Simulation summary

crystal & system & functional & remark & result \\
\hline
amorphous In-Ga-Zn oxide (In:Ga:Zn = 3:1:2) & O atom (bonded to 3 In and 1 Zn at 1.93 to 2.21 Å), defect-free, quenched sample 3 & r²SCAN with semicore states & such values missed their lab check; a learned potential made the glass & nuclear quadrupole coupling constant C_Q of ¹⁷O 2.52 MHz \\
amorphous In-Ga-Zn oxide (In:Ga:Zn = 2:2:1) & O atom (bonded to 2 Ga and 1 Zn; 3.20 Å from the defect) at interstitial H (charge +1; as a hydroxyl; nearest metals Ga at 2.3 Å, Ga at 2.5 Å, Zn at 2.6 Å, In at 2.7 Å and Zn at 3.2 Å) & r²SCAN & such values missed their lab check; a learned potential made the glass & nuclear quadrupole coupling constant C_Q of ¹⁷O 4.93 MHz; quadrupolar asymmetry 0.18 \\